First-principles data

When a vacant oxygen site (VO) in cubic Ba₂PtZrO₆ (barium platinum zirconium oxide) (Fm3̄m) is calculated with r2SCAN with HSE06 band edges (remark: further charges may be stable), the emission linewidth at room temperature for electron capture by the +1 charge state is 0.57 eV.
When a vacant oxygen site (Va_O) in columbite-type O₆V₂Zn (on the 8d position, fractional coordinates 0.08, 0.12, 0.6) is calculated with r2SCAN with HSE06 band edges (remark: further charges may be stable), the PL band width W(300 K) for hole capture by the +1 state is 0.58 eV.
When a vacant oxygen site (VO) in rhombohedral Al₂BaO₇Sb₂ (R32) (18f site at (-0.0, 0.59, 0.07)) is calculated with r2SCAN with HSE06 band edges, the emission linewidth at room temperature for electron capture by the +1 charge state is 0.60 eV.
We ran r2SCAN with HSE06 band edges on titanium incorporated on the tantalum sublattice (TiTa) in M-O₄TaTb (remark: further charges may be stable) and found that its emission linewidth at room temperature for electron capture by the 0 charge state is 0.67 eV.
When fluorine incorporated on the oxygen sublattice (FO) in monoclinic Mo₂O₉SbY (C2/c) (8f site at (0.08, 0.01, 0.9)) is calculated with r2SCAN with HSE06 band edges, the PL band width W(300 K) for hole capture by the 0 state is 0.65 eV.
We ran r2SCAN with HSE06 band edges on the nitrogen interstitial (Nᵢ) in zinc-blende GeSi and found that its PL band width W(300 K) for hole capture by the -1 state is 0.25 eV.
We ran r2SCAN with HSE06 band edges on a vacant lithium site (VLi) in triclinic KLi₄NbO₅ (potassium lithium niobium oxide) (P1̄) (on the 2i (0.16, -0.0, 0.38) site) (remark: further charges may be stable) and found that its emission linewidth at room temperature for electron capture by the 0 charge state is 0.76 eV.
When interstitial lanthanum (Laᵢ) in pyrochlore Hf₂La₂O₇ (Fd3̄m) is calculated with r2SCAN with HSE06 band edges (remark: further charges may be stable), the PL band width W(300 K) for hole capture by the +2 state is 0.54 eV.
We ran r2SCAN+rVV10 with HSE06 band edges on Nb on Hf's site in Tl2HfSe3 (P21/m) and found that its PL band width W(300 K) for hole capture by the -1 state is 0.31 eV.
We ran r2SCAN with HSE06 band edges on a vacant fluorine site (VF) in cubic perovskite CaCsF₃ (Pm3̄m) and found that its PL band width W(300 K) for hole capture by the 0 state is 0.67 eV.
We ran r2SCAN+rVV10 with HSE06 band edges on interstitial selenium (Seᵢ) in cubic Mg₃HgSe₄ (magnesium mercury selenide) (P4̄3m) and found that its emission linewidth at room temperature for electron capture by the +1 charge state is 0.31 eV.
We ran r2SCAN with HSE06 band edges on fluorine incorporated on the sulfur sublattice (FS) in cubic Mg₃ZnS₄ (magnesium zinc sulfide) (P4̄3m) (remark: further charges may be stable) and found that its PL band width W(300 K) for hole capture by the -1 state is 0.61 eV.